Computed values

1. a (001) superlattice of perovskite SrTiO3 and SrHfO3, 2 and 2 cation planes in turn, stress-free, space group Pmc21, pseudocubic axes a ≤ b: LDA (remark: the same calculation in PBEsol on the r2SCAN+rVV10 structure missed its lab check) ε_∞,aa 5.03, clamped-ion permittivity along the b axis 5.03, high-frequency relative permittivity parallel to the c axis 5.14
2. rocksalt MgO with 4 Sc_Mg and 2 V_Mg per 16 f.u., lowest-energy configuration found, zero stress, space group C2/m, pseudocubic axes with a ≤ b ≤ c: LDA (remark: the same calculation in PBEsol on the r2SCAN+rVV10 structure missed its lab check) ε_∞,aa 3.64, clamped-ion permittivity along the b axis 3.64, high-frequency relative permittivity parallel to the c axis 3.66